Computed values

orthorhombic AsBiCa2O6 [Cmc2_1] | r2SCAN | calculated Kane parameter E_p for the transition across the lowest direct bandgap: 0.02 eV
triclinic BiNbO6Ti [P1] | r²SCAN+rVV10 | shear modulus G: 61 GPa | Young's modulus E: 157 GPa
monoclinic AsSc5Te5 [C2/m] | r²SCAN+rVV10 | magnetic moment per atom: 0.00 Bohr magnetons per atom
rhombohedral ordered ZnTe0.5S0.5 [R3m] | r²SCAN+rVV10 | lattice thermal conductivity along the a axis at 300 K from the Boltzmann transport equation with r2SCAN: 10.84 W/mK | b-axis lattice thermal conductivity at 300 K from the Boltzmann transport equation with r2SCAN: 10.84 W/mK | lattice thermal conductivity κ_L in the c direction at 300 K from the phonon BTE with the r2SCAN functional: 9.54 W/mK | cutoff MFP giving half of the total lattice thermal conductivity at 300 K by the BTE with the r2SCAN meta-GGA: 100.6 nm | mean κ_lat at 300 K with no phonon–isotope scattering (r2SCAN phonon BTE): 10.85 W/mK | 4ph scattering rate Γ_4ph normalised by the total rate for heat-carrying modes at 300 K (BTE with r2SCAN force constants): 15.8 %